{"compound": "Sc5GeTe4", "space_group": "I4/m", "method": "r²SCAN+D3(BJ)-ATM+SOC", "remark": "doubtful: it includes the strain energy of another functional's geometry", "ΔE_f [eV/atom]": -1.31}
{"compound": "C5PtTi7", "space_group": "Cm", "system": "close pair", "method": "DFT-PBEsol", "electronic DOS in a window of about ±0.4 eV centered on the Fermi energy [states/eV per atom]": 0.516, "energy change ΔE on forming the pair from isolated defects [eV]": 0.825}
{"compound": "LaPd4Sn2", "space_group": "P42/mnm", "method": "rev-vdW-DF2", "electronic DOS in a window of about ±0.4 eV centered on the Fermi energy [states/eV per atom]": 0.583}
{"compound": "RbBaBr3", "space_group": "Pmmn", "method": "r²SCAN+rVV10", "atomic volume [Å3/atom]": 39.1}
{"compound": "Fe2NiPt", "space_group": "R-3m", "system": "(10-10) face, 5.3 Å film", "method": "DFT-PBEsol", "specific surface energy [J/m^2]": 2.28}
{"compound": "Al2CuTi3", "space_group": "P2/m", "system": "neutral Al vacancy (V_Al) (site 1 of 3), 24-atom cell, from the pure elements", "method": "DFT-HSE06", "remark": "doubtful: it includes the strain energy of another functional's geometry", "defect formation energy [eV]": 3.16}
{"compound": "HgS2Sn", "space_group": "P-3m1", "method": "SOGGA", "theoretical minimum vertical band gap [eV]": 0.637}
{"compound": "Cu2S2Se2SiZn", "space_group": "Fmm2", "system": "substitutional Ga on the Si site (Ga_Si), 1 in 4", "method": "DFT-r2SCAN", "substitution energy E_sub [eV]": -0.23}
{"compound": "CrFeP4RhRu", "space_group": "Pm", "method": "PBEsol+DMFT", "largest paramagnetic-state d-shell local moment at long times [μB]": 0.496, "largest equal-time local magnetic moment of any d shell [μB]": 1.915, "quasiparticle mass renormalization": 1.489}
{"compound": "MoNb2Ta4", "space_group": "Cmmm", "method": "PET-MAD-S 1.6 (machine-learned potential)", "atomic volume [Å3/atom]": 18.0}
{"compound": "Ga3Nb10Sn3", "space_group": "P1", "method": "r²SCAN-L", "electronic DOS in a window of about ±0.4 eV centered on the Fermi energy [states/eV per atom]": 0.635}
{"compound": "NbRu6Ta", "space_group": "I4/mmm", "system": "neutral Nb vacancy (V_Nb), 32-atom cell", "method": "r²SCAN+SOC", "electronic DOS in a window of about ±0.4 eV centered on the Fermi energy [states/eV per atom]": 1.118}
{"compound": "CdSSeZn", "space_group": "Pmn21", "system": "(100) face, 4.0 Å film", "method": "DFT-PBEsol", "CBM depth below vacuum [eV]": 3.57}
{"compound": "Mn3N", "space_group": "P-6m2", "system": "(11-20) surface, 7.7 Å film", "method": "DFT-r2SCAN", "remark": "doubtful", "electronic DOS in a window of about ±0.2 eV centered on the Fermi energy [states/eV per atom]": 0.401, "spin polarisation of the electronic states near the Fermi level [%]": 50.96, "maximum local spin moment [μB]": 4.186}
{"compound": "Al2Mn", "space_group": "Cmcm", "system": "substitutional Tl on the Al site (Tl_Al) (next to 6 Al and 6 Mn), 1 in 24", "method": "DFT-HSE06", "remark": "not the ground state", "electronic DOS in a window of about ±0.4 eV centered on the Fermi energy [states/eV per atom]": 0.388, "spin polarisation of the electronic states near the Fermi level [%]": -18.01, "total spin moment per cell [μB]": 44, "maximum local spin moment [μB]": 4.069}
{"compound": "La2MgN2", "space_group": "I4/mmm", "system": "substitutional Cd on the Mg site (Cd_Mg), 1 in 5", "method": "DFT-PBEsol", "electronic DOS in a window of about ±0.4 eV centered on the Fermi energy [states/eV per atom]": 0.351}
{"compound": "CoSi2Ta2", "space_group": "C2/m", "method": "DFT-r2SCAN", "atomic volume [Å3/atom]": 13.9}
{"compound": "As3In6P2Sb", "space_group": "P2/m", "method": "DFT-r2SCAN", "lowest optical-branch frequency at the BZ center (negative for an imaginary mode) [cm⁻¹]": 31.16}
{"compound": "Sc2Te", "system": "slab model of the (100) surface, about 8 Å thick, with Hf for the outermost Sc", "method": "DFT (LDA)", "electronic DOS in a window of about ±0.2 eV centered on the Fermi energy [states/eV per atom]": 1.433}
{"compound": "C2SSeTi4", "space_group": "P-6m2", "system": "substitutional F on the S site (F_S), 1 in 4", "method": "r²SCAN+SOC", "electronic DOS in a window of about ±0.4 eV centered on the Fermi energy [states/eV per atom]": 0.379}
{"compound": "Al5Ga", "space_group": "P-6m2", "system": "(11-20) face, 4.3 Å film", "method": "DFT-HSE06", "remark": "doubtful", "electron work function [eV]": 4.24}
{"compound": "CaPd4Al6", "space_group": "P-6m2", "method": "DFT-HSE06", "electronic DOS in a window of about ±0.4 eV centered on the Fermi energy [states/eV per atom]": 0.286}
{"compound": "AgO2Tl", "space_group": "R-3m", "system": "(10-10) face, 9.9 Å film", "method": "DFT (LDA)", "electron work function [eV]": 6.13}
{"compound": "Au4In3Sb3", "space_group": "P3m1", "system": "substitutional Cd on the Au site (Cd_Au) (site 3 of 4), 25% Cd", "method": "DFT-r2SCAN", "electronic DOS in a window of about ±0.4 eV centered on the Fermi energy [states/eV per atom]": 0.400}
{"compound": "SrVNiAs2", "space_group": "I-4m2", "system": "Pt substituting for Ni, 1 in 5", "method": "BLYP", "electronic DOS in a window of about ±0.4 eV centered on the Fermi energy [states/eV per atom]": 0.535, "spin polarisation of the electronic states near the Fermi level [%]": 44.08, "total spin moment per cell [μB]": 5.475, "maximum local spin moment [μB]": 1.404}
{"compound": "IrPu2", "space_group": "P31m", "system": "substitutional Al on the Ir site (Al_Ir) (site 2 of 2), 1 in 9", "method": "DFT-r2SCAN", "electronic DOS in a window of about ±0.4 eV centered on the Fermi energy [states/eV per atom]": 1.921, "spin polarisation of the electronic states near the Fermi level [%]": 67.93, "total spin moment per cell [μB]": 100.6, "maximum local spin moment [μB]": 5.423}
{"compound": "Bi2RhY", "space_group": "C2/m", "method": "HSE12s", "theoretical electronic band gap [eV]": 0.00}
{"compound": "Ag2MgS3SiTe", "space_group": "Cm", "method": "DFT-HSE06", "remark": "doubtful: it includes the strain energy of another functional's geometry", "MgAg2SiTe4–MgAg2SiS4 mixing energy (I-42m endmembers as reference) [meV atom⁻¹]": 24.16}
{"compound": "Br5PRb2", "system": "slab model of the (100) surface, about 12 Å thick (on the ordered crystal's own axes), with I for the outermost Br", "method": "HSE12s", "theoretical electronic band gap [eV]": 2.79}
{"compound": "Br2Cs2I4Ta", "space_group": "C2/m", "system": "(110) face, 6.4 Å film", "method": "DFT-r2SCAN", "electronic DOS in a window of about ±0.2 eV centered on the Fermi energy [states/eV per atom]": 1.051}
{"compound": "NiPd2Zn", "space_group": "Fm-3m", "system": "substitutional Ag on the Pd site (Ag_Pd), 1 in 16", "method": "DFT-r2SCAN", "avg. dopant–NN distance (8 neighbors) [angstrom]": 2.620}
{"compound": "copper germanide (Cu3Ge)", "space_group": "P63/mmc", "system": "(10-10) face, 13.6 Å film", "method": "DFT-r2SCAN", "specific surface energy [J/m^2]": 1.11}